Calculated properties

gaseous HMe-amd, HMe-amd: N,N'-dimethylacetamidine, Me-amd: N,N'-dimethylacetamidinate | ωB97X-D3(BJ) | μ: 2.53 D
gaseous [Cu(iPr-amd)]2, iPr-amd: N,N'-diisopropylacetamidinato | PBE0-D3(BJ) | μ: 0.00 D | highest occupied molecular orbital eigenvalue, ε_HOMO: -4.89 eV | theoretical E_LUMO − E_HOMO: 4.64 eV | zero-point vibrational energy (ZPVE): 1290.7 kJ/mol | standard molar entropy at 298 K: 754 J/(mol K) | harmonic vibrational frequency of the most intense IR band: 1601 cm-1
gaseous CuCp(CO), name: carbonyl(cyclopentadienyl)copper | ωB97M-V without VV10//ωB97X-D3(BJ) | dipole moment μ: 1.09 D
neutral F atom interacting with a neutral Ca atom in vacuum, lowest electronic state found, positive if the Ca end is positive | scalar-relativistic r2SCAN | permanent dipole moment (PDM) at R = 0.9 Å: -1.69 D | permanent dipole moment (PDM) at R = 1 Å: -2.42 D | permanent dipole moment (PDM) at R = 1.1 Å: -2.28 D | permanent dipole moment (PDM) at R = 1.2 Å: -1.68 D | permanent dipole moment (PDM) at R = 1.3 Å: -1.00 D | permanent dipole moment (PDM) at R = 1.4 Å: -0.34 D
gaseous Mo(OSi(OSiH3)3)(OH)Cl4 | ωB97X-D3(BJ) | μ: 1.28 D
neutral Sc atom interacting with a neutral Sb atom in vacuum, lowest electronic state found, positive if the Sb end is positive | scalar-relativistic r2SCAN | permanent dipole moment (PDM) at R = 2 Å: -4.60 D | permanent dipole moment (PDM) at R = 2.2 Å: -5.71 D | permanent dipole moment (PDM) at R = 2.4 Å: -6.34 D
gaseous Ti(NH2)4, name: tetraamidotitanium | ωB97M-V without VV10//ωB97X-D3(BJ) | dipole moment μ: 0.00 D
gaseous Ti(GeH3)(NMe2)3 | PBE0-D3(BJ) | μ: 4.13 D | highest occupied molecular orbital eigenvalue, ε_HOMO: -6.28 eV | theoretical E_LUMO − E_HOMO: 5.44 eV | zero-point vibrational energy (ZPVE): 703.5 kJ/mol | standard molar entropy at 298 K: 578 J/(mol K) | harmonic vibrational frequency of the most intense IR band: 2045 cm-1
gaseous AlHI, name: hydridoiodoaluminium | ωB97M-V without VV10//ωB97X-D3(BJ) | dipole moment μ: 1.50 D
gaseous MgCp(OiPr) | PBE0-D3(BJ) | μ: 1.25 D | highest occupied molecular orbital eigenvalue, ε_HOMO: -6.71 eV | theoretical E_LUMO − E_HOMO: 6.17 eV | zero-point vibrational energy (ZPVE): 476.0 kJ/mol | standard molar entropy at 298 K: 450 J/(mol K) | harmonic vibrational frequency of the most intense IR band: 1272 cm-1
neutral Sr atom interacting with a neutral Te atom in vacuum, lowest electronic state found, positive if the Te end is positive | scalar-relativistic r2SCAN | permanent dipole moment (PDM) at R = 0.7 Å: -3.43 D | permanent dipole moment (PDM) at R = 0.8 Å: -3.19 D | permanent dipole moment (PDM) at R = 0.9 Å: -3.40 D | permanent dipole moment (PDM) at R = 1 Å: -3.67 D | permanent dipole moment (PDM) at R = 1.1 Å: -3.76 D | permanent dipole moment (PDM) at R = 1.2 Å: -3.63 D
gaseous [Ti(NH2)4]2 | PBE0-D3(BJ) | μ: 1.16 D | highest occupied molecular orbital eigenvalue, ε_HOMO: -6.44 eV | theoretical E_LUMO − E_HOMO: 5.13 eV | zero-point vibrational energy (ZPVE): 541.8 kJ/mol | standard molar entropy at 298 K: 547 J/(mol K) | harmonic vibrational frequency of the most intense IR band: 706 cm-1
gaseous Ni(PF3)3 | ωB97X-D3(BJ) | μ: 0.12 D
gaseous AsHMe2 | PBE0-D3(BJ) | μ: 0.99 D | highest occupied molecular orbital eigenvalue, ε_HOMO: -6.85 eV | theoretical E_LUMO − E_HOMO: 6.60 eV | zero-point vibrational energy (ZPVE): 214.8 kJ/mol | standard molar entropy at 298 K: 309 J/(mol K) | harmonic vibrational frequency of the most intense IR band: 2162 cm-1
gaseous BMe(OMe), name: methoxo(methyl)boron | ωB97M-V without VV10//ωB97X-D3(BJ) | dipole moment μ: 1.03 D
gaseous GeH2(tBu), name: (tert-butyl)dihydridogermanium | ωB97M-V without VV10//ωB97X-D3(BJ) | dipole moment μ: 0.99 D
neutral B atom interacting with a neutral Sb atom in vacuum, lowest electronic state found, positive if the Sb end is positive | scalar-relativistic r2SCAN | permanent dipole moment (PDM) at R = 0.4 Å: -1.61 D | permanent dipole moment (PDM) at R = 0.45 Å: -1.84 D | permanent dipole moment (PDM) at R = 0.5 Å: -1.32 D | permanent dipole moment (PDM) at R = 0.6 Å: -0.59 D | permanent dipole moment (PDM) at R = 0.7 Å: -0.04 D | permanent dipole moment (PDM) at R = 0.8 Å: 0.49 D
gaseous [WO2Cl2]2 | PBE0-D3(BJ) | μ: 0.00 D | highest occupied molecular orbital eigenvalue, ε_HOMO: -9.49 eV | theoretical E_LUMO − E_HOMO: 4.97 eV | zero-point vibrational energy (ZPVE): 52.5 kJ/mol | standard molar entropy at 298 K: 492 J/(mol K) | harmonic vibrational frequency of the most intense IR band: 745 cm-1
neutral Li atom interacting with a neutral Mn atom in vacuum, lowest electronic state found, positive if the Mn end is positive | scalar-relativistic r2SCAN | permanent dipole moment (PDM) at R = 2.2 Å: -1.93 D | permanent dipole moment (PDM) at R = 2.4 Å: -2.06 D
gaseous [Sc(OiPr)3]2 | PBE0-D3(BJ) | μ: 0.55 D | highest occupied molecular orbital eigenvalue, ε_HOMO: -7.12 eV | theoretical E_LUMO − E_HOMO: 6.50 eV | zero-point vibrational energy (ZPVE): 1544.8 kJ/mol | standard molar entropy at 298 K: 976 J/(mol K) | harmonic vibrational frequency of the most intense IR band: 1211 cm-1
gaseous MoO2HCl, name: chlorohydridodioxomolybdenum | ωB97M-V without VV10//ωB97X-D3(BJ) | dipole moment μ: 1.48 D
neutral H atom interacting with a neutral Ga atom in vacuum, lowest electronic state found, positive if the Ga end is positive | scalar-relativistic r2SCAN | permanent dipole moment (PDM) at R = 0.25 Å: -0.12 D | permanent dipole moment (PDM) at R = 0.3 Å: -0.14 D | permanent dipole moment (PDM) at R = 0.35 Å: -0.17 D | permanent dipole moment (PDM) at R = 0.4 Å: -0.21 D | permanent dipole moment (PDM) at R = 0.45 Å: -0.26 D | permanent dipole moment (PDM) at R = 0.5 Å: -0.31 D
gaseous Mo(allyl)3, name: tris(allyl)molybdenum | ωB97M-V without VV10//ωB97X-D3(BJ) | dipole moment μ: 0.61 D
gaseous Hf(OSiH3)(MeCp)(CH3)2 | ωB97X-D3(BJ) | μ: 1.92 D